crystal & system & theory & remark & excess energy per surface area (mean of both faces, relative to the crystal) [J/m²] & energy relative to the bulk monoclinic (P21/c) phase [meV per cation] \\
\hline
a free-standing (010) film of 2 cation layers cut from polar orthorhombic (Pca21) HfO2 & polar axis c, in-plane lattice relaxed, with areas as cut, bare & HSE06 on r²SCAN+rVV10 geometries & not checked against measurements; the film left that phase as it relaxed, and what it became depends on the search & 0.671 & 623.6 \\